Simulation summary

Task: estimate the r2SCAN result for Ce2(CN2)NCl (Cmmm) (at 300 K).
Answer: cubic forces at classical thermal displacements percent of harmonic 16, four phonon percent of heat carrying phonons scattering 16 and tunnelling percent of conductivity 5

Q: What does r2SCAN+U give for the barium zirconium vanadium oxide Ba3Zr2VO9 (C2/m) (at a temperature of 300 K)?
A: The cubic forces at classical thermal displacements percent of harmonic is 14, the four phonon percent of heat carrying phonons scattering is 7 and the tunnelling percent of conductivity is 14.

Q: What does r2SCAN give for NaNbS2 (P63/mmc) (at 600 K)?
A: The cubic forces at classical thermal displacements percent of harmonic is 21, the four phonon percent of heat carrying phonons scattering is 13 and the tunnelling percent of conductivity is 2.

Task: estimate the r2SCAN result for rock-salt NY (at a temperature of 600 K).
Answer: cubic forces at classical thermal displacements percent of harmonic 16, four phonon percent of heat carrying phonons scattering 15 and tunnelling percent of conductivity 3